Calculated properties

Q: What does PBEsol+DMFT give for perovskite Ti3AlN (uniaxially strained by +2.4% along [001])?
A: The long-time d-shell moment in the paramagnet (maximum over sites) is 0.208 Bohr magnetons, the maximum equal-time d-shell moment is 1.615 Bohr magnetons and the quasiparticle mass enhancement is 1.268.

Task: estimate the PBEsol+DMFT result for cubic VSi (space group P213, cubic).
Answer: long-time d-shell moment in the paramagnet (maximum over sites) 0.151 Bohr magnetons, maximum equal-time d-shell moment 1.869 Bohr magnetons and quasiparticle mass enhancement 1.246